{"formula": "CrScFeYN4", "sg": "C2/m, #12", "xc": "r2SCAN", "maximum local magnetic moment [μ_B]": 3.25, "magnetization [T]": 0.00, "lowest energy among non-FM spin configurations, referenced to FM [meV per magnetic atom]": -182}
{"formula": "Ir2SiO7", "sg": "P1", "xc": "r2SCAN+rVV10", "remark": "the magnetic order is undecided", "maximum local magnetic moment [μ_B]": 0.57, "magnetization [T]": 0.00, "absolute spin polarisation at the Fermi level [%]": 0.00, "lowest energy among non-FM spin configurations, referenced to FM [meV per magnetic atom]": -4}
{"formula": "VSnYS5", "sg": "Pbam, #55", "xc": "r2SCAN+rVV10", "maximum local magnetic moment [μ_B]": 1.62, "magnetization [T]": 0.00, "lowest energy among non-FM spin configurations, referenced to FM [meV per magnetic atom]": -2}
{"formula": "Co4FeSiB2", "sg": "I4/mcm, #140", "xc": "r2SCAN", "maximum local magnetic moment [μ_B]": 2.70, "magnetization [T]": 0.00, "absolute spin polarisation at the Fermi level [%]": 0.00, "lowest energy among non-FM spin configurations, referenced to FM [meV per magnetic atom]": -19}
{"formula": "AlScNiS4", "sg": "P2_1/m, #11", "xc": "r2SCAN+rVV10", "maximum local magnetic moment [μ_B]": 1.34, "magnetization [T]": 0.00, "lowest energy among non-FM spin configurations, referenced to FM [meV per magnetic atom]": -70}
{"formula": "Ir3ZrRhBi3O14", "sg": "R-3m, #166", "xc": "r2SCAN", "remark": "the magnetic order is undecided", "maximum local magnetic moment [μ_B]": 0.09, "magnetization [T]": 0.03, "absolute spin polarisation at the Fermi level [%]": 8, "lowest energy among non-FM spin configurations, referenced to FM [meV per magnetic atom]": 1.6}
{"formula": "VWO4", "sg": "Pbcn", "xc": "r2SCAN", "remark": "the magnetic order is undecided", "maximum local magnetic moment [μ_B]": 1.67, "magnetization [T]": 0.00, "absolute spin polarisation at the Fermi level [%]": 0.00, "lowest energy among non-FM spin configurations, referenced to FM [meV per magnetic atom]": -16}
{"formula": "InMoF6", "sg": "R-3", "xc": "r2SCAN", "remark": "the magnetic order is undecided", "maximum local magnetic moment [μ_B]": 1.73, "magnetization [T]": 0.30, "lowest energy among non-FM spin configurations, referenced to FM [meV per magnetic atom]": 0.0}
{"formula": "Fe3Cr5Ba", "sg": "Amm2, #38", "xc": "r2SCAN", "remark": "the magnetic order is undecided", "maximum local magnetic moment [μ_B]": 2.95, "magnetization [T]": 0.00, "absolute spin polarisation at the Fermi level [%]": 0.00}
{"formula": "CoMnTiO4", "sg": "Imma", "xc": "r2SCAN+U", "maximum local magnetic moment [μ_B]": 4.13, "magnetization [T]": 0.30, "lowest energy among non-FM spin configurations, referenced to FM [meV per magnetic atom]": -50}
{"formula": "ZnRu4Cr3", "sg": "Im-3m, #229", "xc": "r2SCAN", "maximum local magnetic moment [μ_B]": 2.47, "magnetization [T]": 0.13, "absolute spin polarisation at the Fermi level [%]": 39, "lowest energy among non-FM spin configurations, referenced to FM [meV per magnetic atom]": -10}
{"formula": "FeCdBiSrO6", "sg": "P2_1, #4", "xc": "r2SCAN+U", "maximum local magnetic moment [μ_B]": 3.95, "magnetization [T]": 0.00, "lowest energy among non-FM spin configurations, referenced to FM [meV per magnetic atom]": -54}